DFT results

formula; space group; case; functional; E_vac − E_F [eV]
hexagonal SnNiY; P6̄2m, No. 189; (112̄1) face, NiSn-terminated, with Y beneath; r2SCAN meta-GGA; 4.19